Calculated properties

a mean-field microkinetic model on optB88-vdW//rev-vdW-DF2 (worse than guessing on published processes) gives thermal ALD of Ir on Ir(111) from Ir(acac)(CO)2, then Si2H6 (doses: 10 Pa for 2 s then 100 Pa for 10 s, with 5 s purges, acac: acetylacetonate) (remark: this model missed its lab check; the model has no sink for the precursor's carbon, so any that stays limits growth; no growth of Ir, with solid SiC favoured; that may be false, as this functional puts deposition too far uphill) a net areal density of Ir atoms added per cycle at 100 °C of 0.00 atoms/nm² and a net areal density of Ir atoms added per cycle at 200 °C of 0.00 atoms/nm². r2SCAN+rVV10 predicts that Pbca-ZrO₂ (antipolar orthorhombic polymorph) (in-plane lattice fixed to the polar phase's (111) plane at -2% biaxial strain, most stable orientation of this phase) has a mean Zr charge state from Bader partitioning, positive for electron loss of 2.69 e and a mean O charge state from Bader partitioning, positive for electron loss of -1.34 e. ωB97M-V/SMD//B3LYP-D4 gives the sixth intermediate in the aqueous cleavage of the Si-N bond of Si(NH2)3-NH2 (a cluster model of silicon nitride) by H3PO4 with H3O⁺ (3 further explicit waters, etchant at 1 mol/L, its parts already together, associative path; at this point: adduct) a bond order (Wiberg) of the Si–N linkage to the departing fragment of 0.49, an IAO atomic charge at the Si centre of 1.75 e and an intrinsic atomic orbital (IAO) charge of the departing nitrogen of -0.76 e. r2SCAN-D4/SMD//B3LYP-D4 gives the Si–O bond-breaking reaction of Si(OH)₃-OSiH₃ (SiO₂ cluster model) in water with NH₂OH as the O-nucleophile (extra explicit waters: 3, etchant: 1 M, mechanism: associative) (remark: this method missed its lab check) a ΔG(separated reactants → reactant complex) at 25 °C of 7.1 kJ/mol, an activation free energy from the separated reactants to the first transition state (Si–O bond formation) at 25 °C of 40.9 kJ/mol, a Gibbs energy change from the separated reactants to the first intermediate (adduct) at 25 °C of 28.2 kJ/mol, a ΔG(separated reactants → adduct Int2) at 25 °C of 79.9 kJ/mol and a G_rel of the product complex (25 °C, reference: infinitely separated reactants) of 32.3 kJ/mol. r2SCAN+rVV10 predicts that one H2O molecule in carbon-bridged OSG (SiCOH) with bridging CH₂:O = 1:3 (model Si₃₂C₁₆O₄₈H₃₂) (energetically preferred site in one glass model, centered 2.35 Å from the nearest atom of the unperturbed network, closest approach H–O at 2.20 Å) (remark: not checked against measurements; the glass is a bond-switching model) has an incorporation energy relative to the isolated gas species (negative if bound) of -0.60 eV and a vibrational zero-point contribution to the solution energy E_sol of 0.07 eV. RPBE ΔSCF on r2SCAN+rVV10 geometries predicts that a C atom (bonded to 3 H and C; one of 4 alike) of gaseous bis(1-dimethylamino-2-methyl-2-propoxo)nickel (Ni(dmamp)2) (isolated gas-phase molecule) (remark: its lab check passed, but lacked some of these elements) has a C 1s binding energy (referenced to the vacuum level, calibrated to one measured line) of 289.70 eV and an E_B(C 1s) − E_B(C 1s of C bonded to 4 H in gas-phase CH₄) of -1.14 eV. B2GP-PLYP-D3(BJ)//ωB97X-D3(BJ) predicts that the gas-phase dissociative electron attachment e⁻ + InMeF(dmp) → InMe(dmp) + F⁻ (dmp: 3-dimethylaminopropyl) (remark: not checked against measurements) has a 0 K thermochemical limit for the reaction of 2.10 eV. HSE06 hybrid DFT predicts that a vacancy of Ga in β-Ga2O3 (C2/m) (charge 0, spin 1/2, on the Ga site with 4 O at a mean 1.84 Å, about C1 symmetry, nucleus: Ga with 5 O at 1.87 to 2.08 Å, part of the defect, 3.19 Å from the atom with the most spin) (remark: this charge is never the stable one; the isotropic part lacks core polarization) has a ⁶⁹Ga principal hyperfine coupling constant (smallest in magnitude) of -3.24 MHz, a ⁶⁹Ga A-tensor eigenvalue of intermediate magnitude of -4.55 MHz and a largest-magnitude principal value of the ⁶⁹Ga hyperfine tensor of -4.58 MHz. transition-state theory on r2SCAN+rVV10 gives the reaction OH* + CF3COOH → O2CCF3* + H2O on a-SiO₂ slab with 4.1 surface OH per nm² (1.45 nm² supercell, gas pressure 10 Pa) (remark: this method missed its lab check on sticking probabilities; one patch of a glass that a learned potential made; the slab has a lower form) a log₁₀ of the net reaction rate per surface site (s⁻¹) at 150 °C, side reactions ignored of -3.2, a log₁₀ of the net reaction rate per surface site (s⁻¹) at 250 °C, side reactions ignored of -3.0, a log₁₀ of the net reaction rate per surface site (s⁻¹) at 350 °C, side reactions ignored of -2.9 and a log₁₀ of the net reaction rate per surface site (s⁻¹) at 450 °C, side reactions ignored of -2.7. RPBE//rev-vdW-DF2 predicts that BH adsorbed on O-precovered Mo(110) with 8.0 O atoms per nm² (slab cell with a surface area of 1.12 nm²) (remark: the same calculation in rev-vdW-DF2 missed its lab check on clean surfaces) has an E_form using BH₃ gas and H₂ gas as references of -0.83 eV and a ΔE_ads relative to the clean surface (positive = weaker adsorption) of 0.53 eV. optB88-vdW//rev-vdW-DF2 predicts that O2 adsorbed on Rh(111) precovered with 11.9 O per nm² (1.01 nm² cell) (remark: the same calculation in rev-vdW-DF2 missed its lab check on clean surfaces) has an adsorbate binding energy (negative = attractive) of -0.35 eV. RPBE on r2SCAN geometries predicts that Ti on Mo's site in MoSi2 (I4/mmm) (rich limits set by the pure elements or spontaneous vacancies, ignoring other compounds) (remark: not checked against measurements; may not be converged with the cell's size) has a Ti impurity formation energy in the Mo-rich limit, referenced to bulk Ti of 0.34 eV and a Ti impurity formation energy in the Si-rich limit, referenced to bulk Ti of -1.04 eV. dielectric-dependent range-separated hybrid r2SCAN predicts that Se-site Te in free-standing GaSe single layer (remark: the defect holds the carrier little better than the perfect sheet does; such values missed their lab check) has a (1+/0) CTL above the VBM of 0.17 eV, a (1+/0) CTL below the CBM of 3.57 eV, a defect level ε(+1/0) with respect to the vacuum level of -6.62 eV, a (0/1-) CTL above the VBM of 3.81 eV, a (0/1-) CTL below the CBM of -0.07 eV and a defect level ε(0/-1) with respect to the vacuum level of -2.99 eV. a collision-limit estimate on PBE0-D3(BJ) gives the gas-phase reaction CF3I → CF2I + F (remark: not checked against measurements) an upper bound on log10(k∞/s⁻¹) at 200 °C of -35.1, an upper bound on log10(k∞/s⁻¹) at 300 °C of -25.8 and an upper bound on log10(k∞/s⁻¹) at 400 °C of -19.3. scalar-relativistic CCSD(T) predicts that a single gas-phase pair of neutral C and Cd atoms (lowest electronic state obtained, classical binary collision, repulsive part of the potential only, energy in the centre-of-mass frame) (remark: not checked against measurements) has a MTCS at 100 eV of 2.60 Å², a MTCS at 300 eV of 1.50 Å², a MTCS at 1000 eV of 0.735 Å² and a MTCS at 3000 eV of 0.320 Å². LAK with a full core hole on r2SCAN geometries predicts that an O atom (neighbours Ga at 1.83 Å (which has 4 O), Ga at 1.97 Å (5 O), In at 2.15 Å (6 O)) in amorphous In-Ga-Zn-O (In:Ga:Zn = 4:2:3) (pristine, quenched model 1, 1 eV broadening, energies calibrated against the measured ZnO peak) (remark: such values missed their lab check; a learned potential made the glass) has a leading-edge position of the O K-edge XAS at σ_abs = 0.25 Mb of 532.35 eV, an O K-edge absorption centroid position in the 528–548 eV window of 538.62 eV, an E_peak (O K-edge XAS, peak 1 of 2) of 534.4 eV and an O K-edge NEXAFS peak energy (2nd peak out of 2) of 538.4 eV. PBE0-D3(BJ) gives the gas-phase reaction SnH3Et → SnH2 + C2H6 a magnitude of the imaginary frequency at the transition state of 1118 1/cm, a Sn···H separation in the TS structure for the bond undergoing scission of 1.699 angstrom, a Sn···C separation in the TS structure for the bond undergoing scission of 2.500 angstrom and a r‡(C···H), forming of 1.805 angstrom. RPBE on rescaled r2SCAN geometries gives a freestanding 0.62-nm-thick (111)-oriented thin film of copper (Fm3̄m) (3-atomic-layer slab, ordered F adsorption on the top side at a coverage of 9 × 10¹⁴ atoms/cm²) (remark: not checked against measurements) an adsorption energy per F atom relative to ½ F₂ (negative = bound, no ZPE) of -2.44 eV. ωB97M-V/SMD//B3LYP-D4 gives Si-H cleavage by OH⁻(aq) in SiH(SiH₃)₂-H (cluster model for Si) (1 further explicit water, etchant at 1 mol/L, associative path) (remark: this method missed its lab check; with so few waters the separated reactants lie too high, so the etchant seems too reactive) an effective activation Gibbs energy at 25 °C (maximum rise above the lowest preceding minimum, reactants included) of 41.1 kJ/mol, a log10 of the Eyring rate constant per bond (s⁻¹) at 25 °C and 1 M etchant of 5.6 and a per-bond log_10(k_TST/L mol⁻¹ s⁻¹) at 25 °C in the dilute limit of 5.6. RPBE on rescaled rev-vdW-DF2 geometries gives substitutional Ru on one Si site 4.1 Å below the Si-terminated NbSi₂(101̄2) surface (remark: the same calculation in rev-vdW-DF2 missed its lab check on pure metals) a formation energy of substitutional Ru on the Si site (referenced to the elemental solids) of 1.78 eV. HSE06 on r2SCAN geometries predicts that an O atom (neighbours Ga at 1.84 Å (which has 4 O), Ga at 1.92 Å (4 O), Zn at 2.02 Å (4 O); 2.56 Å from the defect) at interstitial H (charge 0; as H on metal; nearest metals Zn at 1.7 Å, Ga at 2.5 Å, Ga at 2.8 Å, Ga at 2.9 Å and In at 2.9 Å) in amorphous In-Ga-Zn oxide (In:Ga:Zn = 1:2:1) (remark: a learned potential made the glass; this form is never the stable one in HSE06) has an isotropic component of the ¹⁷O hyperfine tensor of -24.5 MHz, a ¹⁷O HFC tensor principal value of least magnitude of -14.2 MHz, a principal ¹⁷O hyperfine coupling constant of intermediate magnitude of -14.4 MHz and a largest-magnitude principal component of the oxygen-17 hyperfine interaction of -44.8 MHz. GGA-PBEsol predicts that GaN:Ca,Zr (12.5 and 12.5 cat%, respectively), layered hexagonal structure with the layers fixed flat (relaxed lattice parameters and positions (zero stress), one Ga₃₆Ca₆Zr₆N₄₈ SQS, no configurational averaging) (remark: not checked against measurements) has an a of 3.453 angstrom and a unit-cell parameter c of 4.687 angstrom. r2SCAN+rVV10 gives the reaction Mg-O + H2O → Mg-OH + H-O of one molecule with one Mg-O bond in CaMgSi₂O₆ glass (at one 2.1 Å bond picked for a low transition state, with the attacked Mg bonded to 4 O, and the leaving O to 1 Si, 1 Mg and 2 Ca at angles of 92°, 97° and 110° to the bond) (remark: this method missed its lab check on reaction energies; a learned potential made the glass; other bonds change too; the search is unsure in glasses with a metal; the molecule falls apart with next to no barrier; includes a lasting rearrangement of the glass) a Gibbs free energy of reaction at 25 °C with each gas at 1 bar of -0.07 eV, a Gibbs free energy of reaction at 400 °C with each gas at 1 bar of 0.58 eV and a Gibbs free energy of reaction at 900 °C with each gas at 1 bar of 1.41 eV. GGA-PBEsol gives La-substituted wurtzite Al₀.₇₅Sc₀.₂₅N (2.08% cation-site substitution) (zero stress, single Al₃₅Sc₁₂LaN₄₈ SQS, monodomain state) (remark: not checked against measurements) an elastic stiffness constant C11 of 298 GPa, an elastic stiffness constant C12 of 142 GPa, an elastic stiffness constant C13 of 125 GPa, an elastic stiffness constant C33 of 226 GPa and an elastic stiffness constant C44 of 91 GPa. PBEsol on r2SCAN geometries predicts that an added Co atom in a-CaMgSi₂O₆ (-1 charge state, Fermi level at the middle of the gap, averaged over supercells using the most stable site in each) (remark: not checked against measurements; a learned potential made the glass; an electronic state is unsure; this method may prefer other sites) has an E_sol (ref. bulk Co) of 4.38 eV and a solution energy relative to a free cobalt atom of -1.44 eV. HISS predicts that a-InGaZnO (In:Ga:Zn = 3:1:2) with one O atom replaced by N (in place of an O atom that was bonded to four In atoms at 2.10, 2.18, 2.21 and 2.27 Å) (remark: a learned potential made the glass; not checked against measurements, and a related check on crystals missed; one site in one model) has a reaction energy for filling the oxygen vacancy with ½N₂ (charge state 0 → -1, Fermi level at the CBM, negative if favorable) of -0.35 eV and a reaction energy for filling the oxygen vacancy with ½N₂ (charge state +2 → -1, Fermi level at the CBM, negative if favorable) of -0.64 eV. r2SCAN meta-GGA predicts that an O atom (bonded to 1 In and 2 Ga; 2.76 Å from the defect) (the higher in coupling of 2 such) at an O vacancy holding two H (charge +2; as one H on metal and a hydroxyl; the missing O was bonded to 2 In, 1 Ga and 1 Zn; nearest metals Ga at 1.7 Å, Zn at 2.0 Å, In at 2.6 Å, In at 2.9 Å and Ga at 3.1 Å) in InGaZnO₄ in a low-density amorphous state at 5.53 g/cm³ (remark: such values missed their lab check; a learned potential made the glass) has a ¹⁷O quadrupolar coupling constant C_Q of 6.13 MHz and an EFG asymmetry parameter η of 0.41. DLPNO-CCSD(T)/CBS//B3LYP-D4 plus ωB97M-V/SMD solvation gives aqueous-phase Si–N bond breaking by HF in silicon nitride modeled by the Si(NH₂)₂F-NHSiH₃ cluster (1 further explicit water, etchant at 1 mol/L, associative path) (remark: this method missed its lab check) a G_rel of the product complex (25 °C, reference: infinitely separated reactants) of -80.1 kJ/mol. r2SCAN meta-GGA predicts that chlorine incorporated on the platinum sublattice in platinum dialuminide (Fm3̄m) (remark: not checked against measurements) has a defect formation energy relative to the lowest-energy Cl site at the Pt-rich limit where a native defect becomes spontaneous of 0.00 eV, a defect formation energy relative to the lowest-energy Cl site at the Al-rich limit where a native defect becomes spontaneous of 0.00 eV and a relative formation energy of Cl (most stable site = 0) at chemical potentials midway between the two limits of 0.00 eV. transition-state theory on r2SCAN+rVV10 gives the reaction PH3(g) → PH2* + H* (dissociative adsorption; PH2 goes to the Si atom and H to the C atom) at two bonded surface atoms (bare Si and bare C) on otherwise H-terminated 4H-SiC(112̄0) (in-plane supercell area 1.07 nm²) (remark: this method missed its lab check on barriers) a log10 of the rate in s⁻¹ per unoccupied site for gas-phase reactant at 1 Torr crossing the barrier at 1100 °C of 3.8, a log10 of the rate in s⁻¹ per unoccupied site for gas-phase reactant at 1 Torr crossing the barrier at 1350 °C of 3.8, a log10 of the rate in s⁻¹ per unoccupied site for gas-phase reactant at 1 Torr crossing the barrier at 1600 °C of 3.8, a base-10 logarithm of the rate constant (s⁻¹) at 1100 °C, with the adsorbed state as the initial state of 11.3, a base-10 logarithm of the rate constant (s⁻¹) at 1350 °C, with the adsorbed state as the initial state of 11.6 and a base-10 logarithm of the rate constant (s⁻¹) at 1600 °C, with the adsorbed state as the initial state of 11.9. r2SCAN+rVV10 gives a 3-atom W cluster on monolayer 1T-HfS2 (lowest form found, unreacted with the surface) (remark: this method missed its lab check; rests on an intact structure that is metastable against reacting with the surface) an island binding energy per atom with respect to well-separated adatoms (> 0 if bound) of 0.25 eV, a ΔE for detaching one adatom to infinite separation on the surface of 1.50 eV, an energy per atom above the bulk-metal reference of 3.77 eV and a cohesive energy per atom of the adsorbed cluster, including its bonding to the surface, vs. free atoms (positive = bound) of 4.58 eV. RPBE predicts that CF adsorbate on a clean NiSi(010) substrate, space group Pnma (No. 62, standard setting), b shortest (coverage 0.89 × 10¹⁴ cm⁻², molecular state) (remark: not checked against measurements; the thin slab distorts; the surface is metastable, as it has a lower form; a bond of the surface opens) has an electronic adsorption energy ΔE_ads, exothermic negative of -3.75 eV.